Simulation summary

Formula & Case & Method & Remark & Result \\
\hline
gas-phase reaction GeCl2(NMe2)2 → GeCl(NMe2)2 + Cl & - & ωB97M-V//PBE0-D3(BJ) & - & ΔH_diss(298 K) of the bond 396.8 kJ mol⁻¹; ΔrG (298 K, 1 bar) 353 kJ mol⁻¹; ΔrG (500 K, 1 bar) 322 kJ mol⁻¹; ΔrG (700 K, 1 bar) 291 kJ mol⁻¹ \\
gas-phase reaction W(OEt)6 → W(OEt)5 + OEt & - & PBE0-D3(BJ) & not checked against measurements & ΔH_diss(298 K) of the bond 296.9 kJ mol⁻¹; entropy of reaction at 298 K and 1 bar 214 J/(mol K) \\
gas-phase reaction CoI3 → CoI2 + I & - & ωB97M-V//PBE0-D3(BJ) & spin-contaminated; a ground state's spin is unsure; spin-orbit coupling is treated only roughly; the program warned about an electronic state & ΔH_diss(298 K) of the bond 69.0 kJ mol⁻¹; ΔrG (298 K, 1 bar) 38 kJ mol⁻¹; ΔrG (500 K, 1 bar) 16 kJ mol⁻¹; ΔrG (700 K, 1 bar) -6 kJ mol⁻¹ \\
gas-phase reaction SiCl3(hmds) → SiCl3 + hmds & hmds: bis(trimethylsilyl)amido & ωB97M(2)//PBE0-D3(BJ) & not checked against measurements & ΔH_diss(298 K) of the bond 480.4 kJ mol⁻¹ \\
gas-phase reaction Cu(acac)(NCMe) → Cu(acac) + MeCN & NCMe: acetonitrile, acac: acetylacetonato & CCSD(T)//PBE0-D3(BJ) & - & ΔH_diss(298 K) of the bond 114.8 kJ mol⁻¹ \\
gas-phase reaction PdBr → Pd + Br & - & r2SCAN-D4//PBE0-D3(BJ) & not checked against measurements & ΔH_diss(298 K) of the bond 270.7 kJ mol⁻¹ \\
gas-phase reaction GaMe2(NEtMe) → GaMe(NEtMe) + Me & - & CCSD(T)//PBE0-D3(BJ) & not checked against measurements & ΔH_diss(298 K) of the bond 324.2 kJ mol⁻¹ \\
gas-phase reaction Rh(hfac)(C2H4)2 → Rh(C2H4)2 + hfac & hfac: hexafluoroacetylacetonato & r2SCAN-D4//PBE0-D3(BJ) & not checked against measurements & ΔH_diss(298 K) of the bond 410.6 kJ mol⁻¹ \\